Calculated properties

[r2SCAN+rVV10] clean (110) facet of W, reaction Hf(NMe2)4 → C8H23HfN4* + H* (by C-H scission; Hf(NMe2)4 = tetrakis(dimethylamido)hafnium) at a full inhibitor layer of benzoic acid (bound by PhCOOH → C7H5O2* + ½ H2; 2.0 per nm²), 1.48 nm² of surface per supercell: Bader charge of the reacting C atom at the transition state = 0.60 e, Bader charge of the reacting H atom at the transition state = -0.26 e
[rev-vdW-DF2//r2SCAN+rVV10] bare Cu(111), reaction [C4H9S]* + SiH(NMe2)3 → NMe2* + [C4H9S]SiH(NMe2)2 (SiH(NMe2)3 = tris(dimethylamino)silane) at a full inhibitor layer of butanethiol (bound by BuSH → C4H9S* + ½ H2; 6.1 per nm²), less one molecule per cell,, 1.48 nm² cell (remark: not checked against measurements; from a constrained structure, not a true saddle): transition-state energy (relative to the separated reactants) = 3.16 eV, activation barrier (from the adsorbed state) = 3.59 eV